According to r²SCAN, La2AuAl7 [P-4m2] has a CIE 1976 lightness of 83, a redness (a*) of 0.00, a b* value of 4 and a chroma (C*ab) of 4.

According to r²SCAN, MgHfNiCu [F-43m] has an elastic constant C11 of 180 GPa, an elastic constant C12 of 99.1 GPa and an elastic constant C44 of 68.1 GPa.

At the r²SCAN level, Sc4Fe7Ge6 [Im-3m] shows a Sc 3d orbital occupancy per atom of 2.0, a Sc 3d-band center vs. EF (occupied states) of -2.23 eV, a Fe 3d orbital occupancy per atom of 6.8, a Fe 3d-band center vs. EF (occupied states) of -2.39 eV, a Ge 4s orbital occupancy per atom of 1.4 and a Ge 4s-band center vs. EF (occupied states) of -9.24 eV.

According to r²SCAN+U, KCo(SO4)2 [P-1] has a total magnetic moment per atom of 0.00 μB/atom.

At the r²SCAN level, Hf2Pt3Zn2 [C2/m] shows a resistivity–mean free path product along the worst axis of 27.2 ×10⁻¹⁶ Ω m².

At the r²SCAN level, Ba3AlO5 [I4/mcm] shows an avg. Bader charge (Ba) of 1.56 e, an avg. Bader charge (Al) of 2.53 e and an avg. Bader charge (O) of -1.44 e.

According to r²SCAN, La3YMg4 [P4/mmm] has a Fermi-level DOS projected onto La 5d orbitals (per eV per La atom) of 1.30, a Fermi-level DOS projected onto La 4f orbitals (per eV per La atom) of 0.11 and a Fermi-level DOS projected onto Y 4d orbitals (per eV per Y atom) of 1.24.

At the r²SCAN+rVV10 level, HfTi2S6 [P-31m] shows an elastic constant C11 of 155 GPa, an elastic constant C12 of 31.5 GPa, an elastic constant C13 of 9.2 GPa, an elastic constant C33 of 40.2 GPa, an elastic constant C44 of 12.0 GPa and an elastic constant C15 of 3.2 GPa.